Simulation summary

r2SCAN+rVV10 gives H₄NaO₈Si₂Y [#4] a magnetic moment per atom of 0.00 μ_B/atom. r2SCAN predicts that Ga₄SrYb [#191] has a magnetic moment per atom of 0.05 μ_B/atom. the Bethe-Salpeter equation (on r2SCAN's bands) gives F₅ThTl [#2] (gap: HSE06) an E_b^BSE (lowest singlet exciton) of 1.204 eV, a splitting between the lowest singlet and the lowest bright exciton of 0.000 meV, a total oscillator strength density of the lowest-lying bright exciton of 3.32 per nm³, a lowest bright exciton oscillator strength for optimally polarised light of 9.9 per nm³ and a singlet–triplet exchange splitting of the lowest exciton of 632.2 meV. r2SCAN+rVV10 gives PdRb₂S₆ [#84] a cell volume per atom of 25.3 Å3/atom. derived from diffusion Monte Carlo on cohesion (with LDA's fixed nodes, against r2SCAN+rVV10) predicts that orthorhombic Se₂Si has a decrease in cohesive energy E_coh with diffusion Monte Carlo (DMC) of 0.13 eV per atom. HSE06 predicts that Cs₂F₆MnZn [#123] has a redshift of the HSE06 gap E_g upon FM alignment of the moments of 0.89 eV and a HSE06 band gap E_g for ferromagnetic ordering of 4.56 eV. DD-r2SCANH predicts that Al₃B₂O₂₀P₅ [#82] has a calculated band gap of 10.99 eV. r2SCAN predicts that CuP₂YZn [#156] has a theoretical density of 5.25 g/cm3, a formation energy with respect to competing phases of -34 meV/atom and a cohesive energy of 4.17 eV per atom. PBEsol+DMFT at 600 K predicts that cubic perovskite Cl₃KMn has a share of the density of states projected onto magnetic ions at the poorer edge of that gap of 32 %. r2SCAN predicts that BBrF₄Mg [#15] has a cell volume per atom of 15.3 Å3/atom. vdW-DF-cx gives Ba₂N₂Pa [#164] a cell volume per atom of 23.8 Å3/atom. PBEsol+DMFT at 600 K with a fixed double counting predicts that Ge₂Mn₄Tm [#136] (double counting: fixed, kelvin: 600) (remark: 4f levels left out) has a magnetic-ion character at the poorer band edge in DMFT, set to 0 if gapless or if a wide band determines the gap of 0.0 %.